Calculated properties

With HISS, we obtain for Zr4InN2 (Cmcm) a density of states within about 0.4 eV of the Fermi energy of 0.291 states/eV per atom.
With HSE06, we obtain for Ti6CrIr5 (Cmmm) a density of states within about 0.4 eV of the Fermi energy of 0.502 states/eV per atom.